Computed values

LAK + Boltzmann transport run on bcc Mo(211) with one adsorbed F atom per cell, 146 Å² surface cell (remark: the same calculation in r2SCAN missed its lab check) finished: diffusivity of surface scattering, 1 - p (0 if perfectly specular) = 0.459, direction-averaged (ρ − ρ_bulk)·d per surface of a thick film = 5.44 μΩ cm nm, resistivity increase due to surface scattering times film thickness, per surface, for thick films carrying current along [1-1-1] = 4.75 μΩ cm nm, resistivity increase due to surface scattering times film thickness, per surface, for thick films carrying current along [01-1] = 6.14 μΩ cm nm, diffuse scattering cross section per defect = 13.9 Å², increase in ρt over the clean surface, normalized to 1 defect per nm² = 1.64 μΩ cm nm
PBE0-D3(BJ) run on gaseous GeF3Cl finished: molecular dipole moment = 1.30 D, energy of the highest occupied molecular orbital = -10.68 eV, calculated E_LUMO − E_HOMO = 8.58 eV, zero-point vibrational energy = 23.0 kJ mol⁻¹, standard molar entropy S°_m(298 K) = 326 J/(mol K), ω of the strongest IR band (harmonic) = 776 1/cm
detailed balance with unit sticking on RPBE//rev-vdW-DF2 run on atomic Br adsorbate on the Si-terminated TiSi(210) slab (bulk lattice parameters b < c < a) (remark: the same calculation in rev-vdW-DF2 missed its lab check on binding energies) finished: log10 of the desorption rate constant in s⁻¹ at 200 °C = -15.3, log10 of the desorption rate constant in s⁻¹ at 300 °C = -10.2, log10 of the desorption rate constant in s⁻¹ at 400 °C = -6.6
r2SCAN+rVV10 run on AlN(0001) with θ(NH2) = 0.75 and θ(NH3) = 0.25 per top-layer Al atom, reaction N-H* + Ru(EtCp)2 → N-Ru(EtCp)* + EtCpH (Ru(EtCp)2 = bis(ethylcyclopentadienyl)ruthenium), surface cell area 1.00 nm² (remark: the polar slab has an unscreened field) finished: d(Ru–N) of the new bond in the product = 2.21 Å
r2SCAN+rVV10 run on OH-terminated amorphous HfO2 (6.7 OH nm⁻²), reaction Hf(NMe2)4 → HfC8H24N4(H)* (in which the surface's O-H bond parts, with what it took from the surface in brackets; Hf(NMe2)4 = tetrakis(dimethylamido)hafnium) at a full inhibitor layer of chlorotrimethylsilane (bound by SiMe3Cl + H* → SiC3H9* + HCl; 2.5 per nm²), surface cell area 1.19 nm² (remark: one patch of a glass that a learned potential made) finished: atoms-in-molecules (AIM) charge of the reacting O atom at the transition state = -1.31 e, atoms-in-molecules (AIM) charge of the reacting H atom at the transition state = 0.57 e, atoms-in-molecules (AIM) charge of the reacting N atom at the transition state = -1.22 e
GGA-PBEsol run on Y-doped tetragonal (P42/nmc) Hf0.5Zr0.5O2 with Y on 12.5% of cation sites and compensating vacancies on 3.12% of O sites, Hf14Zr14Y4O62 SQS supercell, one configuration, matched to the polar phase's (111) plane at +2% biaxial strain, own lowest-energy orientation (remark: not checked against measurements; the tetragonal cell is distorted, and is tetragonal only on average) finished: shortest lattice parameter of the pseudocubic cell = 5.131 Å, intermediate pseudocubic lattice constant = 5.146 Å, maximum pseudocubic lattice parameter = 5.190 Å
HSE06 ΔSCF on r2SCAN+rVV10 geometries run on Si(100)-(2×1), with one Cl on each dimer atom, I atom (in HfI3; bonded to Hf; one of 3 alike) of reacted HfI4 (split into ClHfI3 (with Cl from the slab, with no bond to the surface) and I (on Si)), coverage 0.85 per nm² (remark: not checked against measurements; other products may be lower) finished: I 3d5/2 core-level shift with respect to Hf-bound I in gaseous HfI4 = -0.90 eV
r2SCAN+rVV10 run on δ-ZnCl2(100), ligand transfer Cl* + HCOOH → HCOO* + HCl, which hands HCOO to a top Zn atom (originally bonded to 4 Cl), 1.82 nm² cell finished: bond length of the newly formed O–Zn bond in the product state = 1.92 Å
ωB97X-D3(BJ) run on gaseous Ni(CO)3(NMe3)⁺, doublet, cation of: tricarbonyl(trimethylamine)nickel finished: Ni partial atomic charge (Hirshfeld) = 0.12 e, Hirshfeld group charge per coordinated carbonyl = 0.16 e, Hirshfeld charge on the trimethylamine ligand = 0.37 e, Hirshfeld atomic spin population of nickel = 0.90, Hirshfeld spin population per carbonyl ligand = 0.01, Hirshfeld spin population on the trimethylamine ligand = 0.05
harmonic transition-state theory on rev-vdW-DF2 run on reaction Co(cyclo[CCHCHCHCH])* → Co* + cyclo[CCHCHCHCH]* on Co/Si-terminated CoSi(100) precovered with 15.4 Si per nm², supercell area of 1.17 nm² (remark: this method missed its lab check on clean surfaces' barriers; the surface itself rearranges; the layer rearranges into a higher form than its reference, and a lower one may exist; the barrier may be too high, as the path starts above the reactants' lowest state; the saddle has no imaginary mode on a rigid slab) finished: log10 of the backward rate constant in site⁻¹ s⁻¹ at 300 °C and unit coverages = -7.2
rev-vdW-DF2 run on surface reaction RhCl3(ads) + H(ads) → RhCl2(ads) + HCl(ads) on the Si-terminated (011) surface of MnP-type RhSi (lattice parameters b < a < c) (remark: this method missed its lab check; the saddle is only one stage's, and another may be higher; DFT didn't follow the whole path) finished: Ea relative to separately adsorbed reactants = 0.82 eV
ωB97M(2)//PBE0-D3(BJ) run on gas-phase reaction Mo(Me-amd)3 + NH3 → Mo(NH2)(Me-amd)2 + HMe-amd, Me-amd: N,N'-dimethylacetamidinato (remark: not checked against measurements; the saddle lies below the separated products; the reactants first form a complex; the barrier from the reactants' complex may be much higher) finished: one-step activation enthalpy at 298 K relative to the separated reactants = -14.0 kJ mol⁻¹